B2GP-PLYP-D3(BJ)//ωB97X-D3(BJ) gives the gas-phase ion-pair dissociation e⁻ + CF3OCHF2 → CHF2OCF2⁺ + F⁻ + e⁻ (parent molecule: difluoromethyl trifluoromethyl ether) (remark: not checked against measurements) a thermochemical threshold energy at 0 K of 9.77 eV. DFT-HSE06 gives monoclinic (P21/c) HfO2 with La on 12.5% of the cation sites and Nb on 12.5% of the cation sites (stress-free, one quasi-random Hf24La4Nb4O64 cell) (remark: not checked against measurements) a computed band gap (counting any defect levels) of 4.5 eV. r²SCAN+rVV10 gives HfCl4 adsorbed on Ir(111), with a quarter layer of O in fcc hollows (2×2) (coverage 0.98 per nm², intact) (remark: not checked against measurements) an adsorption energy (negative if bound) of -2.52 eV. r²SCAN+rVV10 gives the etch step *Al + *OH + HBr(g) → *Al-Br + H2O(g) (HBr turning OH into H2O) on AlN(0001) with 0.75 ML OH and 0.25 ML H2O on the top-layer Al sites (A_cell = 1.00 nm²) (remark: other bonds change too; the polar slab has an unscreened field; the surface is metastable, as it has a lower form) a change in the cell's outward dipole (after the step, with any gaseous product gone, from the surface before the step) of -0.12 e Å. transition-state theory on optB88-vdW//r²SCAN+rVV10 gives trichloro(propyl)silane adsorbed on clean (110) surface of tungsten (in-plane cell area 1.13 nm²) (remark: not checked against measurements) a Arrhenius activation energy of molecular desorption (250 °C) of 0.81 eV, a log10 of the rate constant of molecular desorption in s⁻¹ (150 °C) of 7.9, a log10 of the rate constant of molecular desorption in s⁻¹ (250 °C) of 9.8, a log10 of the rate constant of molecular desorption in s⁻¹ (350 °C) of 11.0 and a log10 of the rate constant of molecular desorption in s⁻¹ (450 °C) of 11.9. ωB97X-D3(BJ) gives gaseous InMe3(OMe2)⁻ (doublet, in loosely held pieces, anion of: (dimethyl ether)trimethylindium) (remark: the ion is at best metastable) a zero-point energy of 5.038 eV. HSE06 (relaxed in HSE06) predicts that V_O in amorphous In-Zn-O (In:Zn = 5:1 at. ratio) (174-atom cell, configuration 5, Fermi energy at the conduction band edge, ½O2 reference) (remark: a learned potential made the glass; not checked against measurements) has a formation energy at the most stable site (charge 0) of 2.18 eV. PBEsol on HSE06 geometries predicts that Ni on Hf's site in monoclinic HfO2 (space group P21/c) (charge -2, spin 1, about C1 symmetry, nucleus: O with 2 Hf at 1.99 to 2.01 Å and 1 Ni at 2.05 Å, 2.05 Å from the atom with the most spin) has an isotropic ¹⁷O hyperfine coupling a of -20.6 MHz, an axial ¹⁷O hyperfine coupling b (A∥ = a + 2b) of -7.86 MHz and a net spin on the atom (in its Voronoi cell) of 0.089 electrons. ωB97M-V//r²SCAN+rVV10 predicts that the reaction Si* + F* + H2O(g) → Si(OH)* + HF(g) at a top Si atom (originally bonded to 3 O and 1 F) on (101) surface of α-cristobalite SiO2 with 4.9 F/nm² (1.63 nm² slab cell) (remark: not checked against measurements) has a reaction energy of the ligand's uptake of 0.33 eV. DFT-r2SCAN predicts that a Zn atom (bonded to 4 O; 3.23 Å from the defect) at an O vacancy (charge 0; the missing O was bonded to 2 In and 2 Zn; nearest metals In at 1.7 Å, Zn at 2.3 Å, In at 2.5 Å, Zn at 2.6 Å and Zn at 3.1 Å) in amorphous In-Zn mixed oxide with a molar In-to-Zn ratio of 1:3 (remark: not checked against measurements; a learned potential made the glass; it may ionize in a larger cell; includes a lasting rearrangement of the glass; with the core hole its sign may differ) has an initial-state Zn 1s binding-energy shift (relative to its element's mean in the defect-free film) of 0.62 eV and an initial-state Zn 1s binding-energy shift (relative to the same atom without the defect) of 0.04 eV. DFT-r2SCAN gives a Zn atom (neighbours O at 1.94, 2.01, 2.03 and 2.08 Å; H at 1.73 Å; nearest metal Ga at 2.72 Å; 1.73 Å from the defect) at interstitial H (charge 0; as H on metal; nearest metals Zn at 1.7 Å, Zn at 1.9 Å, Zn at 2.9 Å, Zn at 3.0 Å and Ga at 3.1 Å) in amorphous Ga-Zn mixed oxide with a molar Ga-to-Zn ratio of 1:2 (remark: a learned potential made the glass; this form is never the stable one in HSE06) a net s spin on the atom (in its PAW sphere) of -0.011 electrons, a net p spin on the atom (in its PAW sphere) of 0.001 electrons and a net d spin on the atom (in its PAW sphere) of 0.091 electrons. binary-encounter-Bethe (BEB) theory on Hartree-Fock orbitals with an ωB97M-V threshold gives gaseous GeCl2(NHMe2) (name: dichloro(dimethylamine)germanium) (remark: not checked against measurements) a peak total electron-impact ionization cross section of 17.4 Å² and an electron energy at the peak of the ionization cross section of 70 eV. HSE06 on r²SCAN geometries gives an O atom (bonded to 4 In; 3.00 Å from the defect) at interstitial H (charge -1; as H on metal; nearest metals In at 1.8 Å, In at 1.9 Å, In at 2.8 Å, In at 2.9 Å and In at 3.5 Å) in a-In2O3 (remark: such values missed their lab check; a learned potential made the glass; usually not the lowest form at this charge) a quadrupole coupling C_Q of ¹⁷O of -2.88 MHz. HSE06 (relaxed in HSE06) gives an O vacancy in amorphous Ga-Zn oxide (Ga:Zn = 5:1) (mean over samples) (remark: a learned potential made the glass; not checked against measurements) a long-range migration barrier from the deepest site (charge +2) of 1.66 eV. rev-vdW-DF2 gives ZnEt2 adsorbed on bare θ-TaN(0001), ending in Ta (molecularly adsorbed at 1.12 per nm²) (remark: the surface is metastable, as it has a lower form; at best metastable, as a reacted form is lower in r2SCAN+rVV10) a shortest bond from adsorbate Zn to surface Ta of 2.72 Å. rev-vdW-DF2//r²SCAN+rVV10 predicts that MoO2Cl2 over fluorinated c-Y2O3(111) (bixbyite, 3.1 F_br per nm²) (molecularly adsorbed at 0.52 per nm²) (remark: not checked against measurements; at best metastable, as a reacted form is lower in r2SCAN+rVV10) has an adsorption energy (negative if bound) of -2.17 eV. DFT-PBEsol gives the band of the umbrella of CH3 bonded to Si (2 modes per cell) at the reacting site after the step N-H* + SiMe3Cl → N-SiMe2Cl* + CH4 on β-Si3N4(0001) with NH2 and NH coverages of 6.0 and 6.0 nm⁻² (1.5 nm² per periodic cell) (remark: not checked against measurements; the product may have lower forms; rough, from few k-points) an infrared intensity (per cell, summed over both in-plane directions) of 54 km/mol. ωB97M-V//ωB97X-D3(BJ) predicts that the reactant complex of the gas-phase ligand exchange Rh(cod)Cp + AlH3 → RhH(cod) + AlH2Cp (singlet; cod: 1,5-cyclooctadiene) (remark: not checked against measurements) has an enthalpy at 298 K relative to the separated reactants of -54.1 kJ/mol. r²SCAN+rVV10 gives a freestanding (100)-oriented ZrO2 thin film 2 cation layers thick, cut from the ferroelectric orthorhombic Pca2_1 phase (polar axis ∥ c, adsorbate-free) (remark: not checked against measurements; the film left that phase as it relaxed, and what it became depends on the search; the k-mesh can miss a band edge) an ionisation energy (mean of both faces) of 7.64 eV, an electron affinity (mean of both faces) of 3.46 eV and a computed band gap (counting any surface states) of 4.2 eV. DFT-r2SCAN predicts that monoclinic β-Ga2O3 (C2/m) with 1.67% of the Ga atoms replaced by Sn (6.3×10²⁰ cm⁻³) (periodic supercell, dopant charge state q = 0, site next to 6 O, undoped r2SCAN cell parameters, site point group m, SOC not included) (remark: the same calculation in HSE06 missed its lab check) has a rise of the absorption edge (undoped host with as many electrons in rigid bands) of 0.845 eV, an optical effective mass (undoped host with as many electrons in rigid bands) of 0.390 m_e and a unscreened plasma energy (undoped host with as many electrons in rigid bands) of 1.50 eV. DFT-HSE06 gives C on O's site in a stack of amorphous HfO2 between TaN(001) electrodes with 4.8 more O per nm² (2.0 Å from the electrode's outer plane at interface 1, at a site bonded to 2 Hf + 1 Ta, 8.0×10¹³ per cm²) (remark: one site in one model; only its sign was checked against measurements) a shift of the electron barrier (positive if the effective work function rises) of 0.07 eV. HSE06-D3(BJ)//r²SCAN+rVV10 predicts that the reaction SiH3CH3(g) → SiH2CH3* + H* (dissociative adsorption) at the two atoms of one dimer (bare Ge and bare Ge) on clean Ge/Si(001)-(2×1) surface with three Ge layers on top (in-plane supercell area 2.36 nm²) (remark: not checked against measurements) has an adsorption energy before reaction (negative if bound) of -0.58 eV and a reaction energy (from the separated reactants to the product) of -1.70 eV. r²SCAN + Boltzmann transport with electron-phonon scattering predicts that CaF2-type PtAl2 (remark: this method missed its lab check on Hall coefficients for a constant mean free path) has an ordinary weak-field Hall coefficient at 295 K (negative if electron-like) of 1.30 ×10⁻¹⁰ m³/C and a phonon-limited Hall mobility at 295 K of 19 cm²/(V s). PBEsol ΔSCF on r²SCAN+rVV10 geometries gives a surface O atom (bonded to 2 Al, and to W of the adsorbate; 0.3 Å above the adsorbate-free surface's top heavy atom) beside reacted WF6 (split into F4W (on Al and O) and 2 × F (on Al)) on clean α-Al2O3(0001) slab (coverage 0.73 × 10¹⁴ cm⁻²) (remark: its lab check passed, but had no case like this; other products may be lower; less sure, as electrons probably drifted into a level that the hole pulls down) a core-level O 1s binding energy (from the vacuum level of the adsorbate-free surface, calibrated to one measured line) of 537.14 eV and a core-level O 1s binding-energy shift (relative to the substrate's own line) of 1.67 eV.